Crystal & Symmetry & Case & Functional & Result \\
\hline
Al₄SnSb₂Te & P4̄2m, no. 111 & - & DFT (r2SCAN) & computed least direct gap 0.89 eV \\
CaCu4Zn5In2 & P4/mbm & - & DFT (r2SCAN) & density 7.57 g/cm³; energy above competing phases 25 meV/atom; cohesive energy 2.69 eV/atom; states at Fermi level 0.21 per eV per atom \\
GdGa₂ & P6/mmm, no. 191 & (112̄0) facet & DFT (r2SCAN) & work function 4.22 eV \\
Ag₂In₈As₇Te₃ & C2, no. 5 & - & DFT (r2SCAN) & density 5.67 g/cm³; energy above competing phases 38 meV/atom; cohesive energy 2.92 eV/atom; states at Fermi level 0.16 per eV per atom \\